Calculations on PbMn6Te7 [R3m] with PET-OMat-S (machine-learned potential) (remark: without LO-TO splitting) yield a top zone-centre optical mode of 186 cm-1.
With PET-OMat-S (machine-learned potential), we obtain for Fe12NiPd3 [Pm-3m] (remark: without LO-TO splitting) a top zone-centre optical mode of 271 cm-1.
With MACE-MPA-0 (machine-learned potential), we obtain for TaFeAgO6 [P312] (remark: without LO-TO splitting) a top zone-centre optical mode of 646 cm-1.
Calculations on ZrMnO4 [P2_1/c, No. 14] with MACE-MPA-0 (machine-learned potential) (remark: without LO-TO splitting) yield a top zone-centre optical mode of 714 cm-1.
With SevenNet-l3i5 (machine-learned potential), we obtain for Mg2Y3Tl [P-3m1, No. 164] (remark: without LO-TO splitting) a top zone-centre optical mode of 188 cm-1.
With SevenNet-0 (machine-learned potential), we obtain for MgSb2O6 [P-42_1m, No. 113] (remark: without LO-TO splitting) a top zone-centre optical mode of 772 cm-1.
Calculations on HfAgGe2 [P4/nmm, No. 129] with PBEsol (remark: without LO-TO splitting) yield a top zone-centre optical mode of 213 cm-1.
Calculations on Fe6CoNi5 [P2/m, No. 10] with PET-OMat-S (machine-learned potential) (remark: without LO-TO splitting) yield a top zone-centre optical mode of 284 cm-1.
With PBEsol, we obtain for SnGeC10 [P3m1] (remark: without LO-TO splitting) a top zone-centre optical mode of 1250 cm-1.
With SevenNet-l3i5+D3(BJ) (machine-learned potential), we obtain for AlGeNO2 [Imma, No. 74] (remark: without LO-TO splitting) a top zone-centre optical mode of 836 cm-1.
With SevenNet-0 (machine-learned potential), we obtain for Sc4S [Cmce, No. 64] (remark: without LO-TO splitting) a top zone-centre optical mode of 290 cm-1.
With PBEsol, we obtain for Al5PSb4 [I-4, No. 82] (remark: without LO-TO splitting) a top zone-centre optical mode of 391 cm-1.
With PBEsol, we obtain for LaSeF [P6_3/mmc, No. 194] (+2% (0001) biaxial strain, out-of-plane dimension fixed) (remark: without LO-TO splitting) a top zone-centre optical mode of 267 cm-1.
Calculations on Ti3Nb3C4 [P3m1, No. 156] with PET-OMat-S (machine-learned potential) (remark: without LO-TO splitting) yield a top zone-centre optical mode of 639 cm-1.
With PET-OMat-S (machine-learned potential), we obtain for YPt2Ge2 [P4/nmm] (remark: without LO-TO splitting) a top zone-centre optical mode of 255 cm-1.
Calculations on NbRh7 [Fm-3m, No. 225] with MACE-MPA-0 (machine-learned potential) (remark: without LO-TO splitting) yield a top zone-centre optical mode of 231 cm-1.